GaS/SnSe heterobilayer; r2SCAN+rVV10 with HSE06 band edges; electron barrier from the lower sheet into the upper -0.335 eV
Au₃In/c-BN(001) interface; r2SCAN with HSE06 band edges (remark: this method failed its lab check); electron barrier 3.04 eV; hole barrier 2.75 eV
Ag(111)–ruthenium diboride-type OsB₂(110) interface; r2SCAN+rVV10; work of separation 2.43 J/m²; work of adhesion (at most twice the metal's surface energy) 2.43 J/m²; contact angle 16 degrees; spacing 2.06 Å
hexagonal perovskite Ba₅Nb₄O₁₅(0001) covered by α-BiNbO₄(010); r2SCAN+rVV10; work of separation 1.16 J/m²; shortest distance across 2.12 Å; interface dipole 0.06 eV
cubic Laves phase PrPt₂(110)/rhombohedral B₆As(101̄1) contact; r2SCAN+rVV10 with HSE06 band edges (remark: this method failed a lab check: a barrier's change between two metals on one substrate; 4f levels left out); electron barrier 2.02 eV; hole barrier 1.37 eV
Sn(100)–zircon-type HfSiO₄(100) interface; r2SCAN+rVV10; spacing 2.18 Å
PbFCl-type NdOCl(001) covered by tetragonal Ba₂SnO₄(001); r2SCAN+rVV10; work of separation 0.38 J/m²; shortest distance across 3.27 Å; interface dipole -0.15 eV
crystalline Ta₃NbN₄–Al₂O₃ interface, with 4.5 interfacial O atoms per nm²; r2SCAN with HSE06 band edges (remark: a learned potential made the glass; doubtful); hole barrier 3.583 eV
film of X₁-La₂SiO₅(101̄) on hexagonal GaS(0001); r2SCAN+rVV10 with HSE06 band edges; valence offset (film less substrate) -1.02 eV; conduction offset (film less substrate) 2.95 eV
hexagonal CdS(101̄0) covered by hexagonal AuSn(101̄1); r2SCAN+rVV10; shortest distance across 2.42 Å; interface dipole -0.62 eV
Nd₀.₉Sc₀.₁O₁.₅/GaN; r2SCAN with hybrid band edges (remark: a learned potential made the glass; this method failed a lab check: barrier for electrons; 4f levels left out); electron barrier 1.665 eV
Sc₀.₆Sn₀.₄O₁.₇/GaN; r2SCAN with hybrid band edges (remark: a learned potential made the glass); hole barrier 1.148 eV
R-3m SnSb2Te4(0001) on Fm-3m K2O(111); r2SCAN+rVV10; work of separation 0.47 J/m²; shortest distance across 3.71 Å; interface dipole 2.65 eV
film of rhombohedral BaTiO₃(112̄0) on cubic CeO₂(110); r2SCAN+rVV10 with HSE06 band edges; valence offset (film less substrate) -0.01 eV; conduction offset (film less substrate) 0.18 eV
F-43m CuBr(110) on F-43m AlP(110); HSE06 (remark: not checked against measurements); valence offset (film less substrate) 0.14 eV; conduction offset (film less substrate) 0.06 eV
film of fluorite CaF₂(110) on cubic AgSbF₆(110); r2SCAN+rVV10 with HSE06 band edges; valence offset (film less substrate) -1.73 eV; conduction offset (film less substrate) 4.43 eV
Im-3m K(110) on Ia-3 Dy2O3(110); r2SCAN+rVV10; shortest distance across 2.57 Å; interface dipole 0.87 eV
rhombohedral InSe(0001) covered by tetragonal CoSn₂(110); r2SCAN+rVV10 (remark: this method failed a lab check: work of separation); work of separation 0.27 J/m²
tetragonal BPO₄(100) covered by trigonal Ta₂C(0001); r2SCAN+rVV10 (remark: this method failed a lab check: work of separation); work of separation 1.04 J/m²
film of cubic CdSe(110) on cubic CsF(100); r2SCAN+rVV10 with HSE06 band edges; valence offset (film less substrate) 2.92 eV; conduction offset (film less substrate) -3.03 eV
NbZn₃/3C-SiC(001) interface; r2SCAN with HSE06 band edges (remark: this method failed its lab check); electron barrier 0.52 eV; hole barrier 1.70 eV
Ru/BAs(001) interface; r2SCAN with HSE06 band edges (remark: this method failed a lab check: a barrier's change between two contacts on one III–V crystal; this method failed a lab check: a barrier's change between two nitrides or other such compounds on Si or Ge); electron barrier 1.28 eV; hole barrier 0.48 eV
η′-Cu₆Sn₅(110)/rhombohedral Ca₂PI(101̄1) contact; r2SCAN+rVV10 with HSE06 band edges (remark: this method failed a lab check: a barrier's change between two metals on one substrate); electron barrier 1.08 eV; hole barrier 1.24 eV
VRh/ZnO(0001̄) interface; r2SCAN with HSE06 band edges (remark: this method failed its lab check); electron barrier -0.24 eV; hole barrier 2.74 eV